Simulation summary

N_O near the a-Al₂O₃/a-InGaZnO₄ interface, 0.6 Å deep in a-InGaZnO₄, measured from interface 2 by TASK (remark: one site in one model; a metastable level in HSE06; includes a wider rearrangement of the stack; an unsure charge correction; the same calculation in HSE06 missed its lab check) => +3/+2 CTL referenced to the VBM of amorphous InGaZnO₄ 1.10 eV
carbon on the oxygen site with added fluorine near the interface of a-SiO₂ on a-InGaZnO₄, 5.4 Å deep in a-InGaZnO₄, measured from interface 1 by HSE06 (remark: one site in one model; one charge is only metastable; includes a wider rearrangement of the stack; an unsure charge correction; this method missed its lab check) => +5/+4 CTL referenced to the VBM of amorphous InGaZnO₄ 4.98 eV
germanium on the gallium site with added hydrogen near the interface of a-HfO₂ on a-InGaZnO₄, 2.9 Å deep in a-InGaZnO₄, measured from interface 1 by TASK (remark: one site in one model; the glass itself may hold the carrier; includes a wider rearrangement of the stack; the same calculation in HSE06 missed its lab check) => +2/0 CTL referenced to the VBM of amorphous InGaZnO₄ 2.25 eV